First-principles data

Q: What does r2SCAN give for an O atom (neighbours Ga at 1.86 Å (which has 4 O), Ga at 1.86 Å (4 O), In at 2.17 Å (5 O)) in low-density a-InGaZnO$_{4}$ model with ρ = 5.24 g·cm⁻³ (quenched structure 3, no defects) (remark: not checked against measurements; a learned potential made the glass)?
A: The O 1s BE shift (initial state only) vs. mean O BE of the defect-free film is -0.04 eV.